Computed values

Task: estimate the GGA-PBEsol result for HZO (HfZrO4) (P-4m2) (-2% biaxial strain in the (001) plane).
Answer: strain perpendicular to the (001) plane 0.960 %